Computed values

Formula; Case; Functional; Remark; Electron affinity (EA) [eV]
WS₂; two-dimensional (2D) nanosheet, two monolayers in the same orientation, sulfur above sulfur; SCAN; -; 3.95
InS; two-dimensional (2D) nanosheet, parallel bilayer, S-on-In stacking; vdW-DF-cx; -; 4.56
GaS; two-dimensional (2D) nanosheet, two monolayers in the same orientation, sulfur above sulfur; HSE06@PBE; -; 3.54
WSSe; sheet, two layers, turned 180°, S over a hollow; PBE+D3(BJ); doubtful; 3.27